HgMg3STe3 (space group Amm2)
functional: DFT (r2SCAN)
volume per atom: 31 A^3/atom

BaBrF (space group P6̄m2, #187)
functional: PET-OMAD-S (machine-learned potential)
average lattice thermal conductivity at 300 K: 2.457 W/(m K)
lattice thermal conductivity perpendicular to the c axis at 300 K: 2.767 W/(m K)
lattice thermal conductivity κ_L along c at 300 K: 1.835 W/(m K)
orientation-averaged phonon thermal conductivity at 300 K for isotopically pure material: 2.471 W/(m K)

GaNb (space group Cmcm, #63)
functional: DFT (PBEsol)
bulk modulus: 171 GPa

ordered AlP₀.₅As₀.₅ (space group Pmn2₁, #31)
functional: r2SCAN+D4+SOC
calculated direct gap E_g,dir: 1.706 eV

AsBaPt₂ (space group I4̄2d, #122)
functional: DFT (PBEsol)
bulk modulus: 75 GPa

ClO₃ScSr₂ (space group P4/nmm, #129), +3% axial strain in the [110] direction
functional: DFT (PBEsol)
remark: without LO-TO splitting
highest optical phonon frequency at Γ: 656 cm^-1

LaAgMoWO8 (space group I-4)
functional: DFT (PBEsol)
remark: doubtful
m_h* (harmonic average over directions): 5.299 m_0

NbO₅V (space group Ama2, #40), +2.4% biaxial strain parallel to (001)
functional: DD-PBE0
calculated direct gap E_g,dir: 4.557 eV

AgCl₆Ta (space group R3̄, #148), +0.75% biaxial strain parallel to (0001)
functional: BEEF-vdW
remark: without LO-TO splitting
highest optical phonon frequency at Γ: 356 cm^-1

BaO₁₈Pb₂V₆ (space group C2, #5), applied [001]–[010] shear of +1.5%
functional: DFT (PBEsol)
minimum optical phonon frequency ω_min at the Γ point (imaginary modes negative): 31.17 cm^-1

BaHfAs2O8 (space group P-3)
functional: DFT (r2SCAN)
E_form: -2.4 eV atom⁻¹

CdMgS₄Zn₂ (space group R3m, #160)
functional: MS1
m_h* (harmonic average over directions): 0.586 m_0